First-principles data

At the r²SCAN level, InGaAl2O6 in R-3 (-0.5% uniaxial strain along [0001]) shows a mean transverse strain ε_trans of 0.075 %.
At the r²SCAN level, rhombohedral SrCu in R-3m (-1% uniaxial deformation along [0001]) shows a mean transverse strain ε_trans of 0.135 %.
According to r²SCAN, palmierite-type barium orthovanadate (-0.75% uniaxial deformation along [1-100]) has a mean transverse strain ε_trans of 0.226 %.
According to r²SCAN, rhombohedral InGeTe2 in R-3m (-0.5% uniaxial deformation along [1-100]) has a mean transverse strain ε_trans of 0.165 %.
According to r²SCAN, Al8P4As3Sb in P3m1 (-2.25% uniaxial strain along [11-20]) has a mean transverse strain ε_trans of 0.519 %.
According to r²SCAN, tetragonal silicon disulfide (-3% uniaxial deformation along [001]) has a mean transverse strain ε_trans of 1.542 %.
At the HSE06 level, Hf2CN4 in P-3m1 (-1% uniaxial strain along [0001]) shows a mean transverse strain ε_trans of 0.290 %.
At the r²SCAN level, tetragonal NbCrN in P4/nmm (-2% uniaxial deformation along [001]) shows a mean transverse strain ε_trans of 0.354 %.
At the r²SCAN level, rhombohedral nickel carbide (-1% uniaxial deformation along [11-20]) shows a mean transverse strain ε_trans of 0.389 %.
According to HSE06, trigonal InGa5As6 in P31m (+3% uniaxial deformation along [11-20]) has a mean transverse strain ε_trans of -0.627 %.
At the r²SCAN level, chalcopyrite CuBSe2 in I-42d (-3% uniaxial strain along [001]) shows a mean transverse strain ε_trans of 1.081 %.
At the HSE06 level, rhombohedral Y2Sc2AlN5 in R3m (+2% uniaxial deformation along [1-100]) shows a mean transverse strain ε_trans of -0.478 %.
According to r²SCAN, trigonal GaAlNP in P3m1 (+4.5% uniaxial deformation along [0001]) has a mean transverse strain ε_trans of -0.930 %.
At the r²SCAN level, 2H-YCuO2 (+1.6% uniaxial deformation along [0001]) shows a mean transverse strain ε_trans of -0.557 %.
According to r²SCAN, GaSb in R-3m (-2% uniaxial strain along [0001]) has a mean transverse strain ε_trans of 0.411 %.
According to r²SCAN+D3(BJ), 1T-tantalum diselenide (-1% uniaxial deformation along [1-100]) has a mean transverse strain ε_trans of 0.199 %.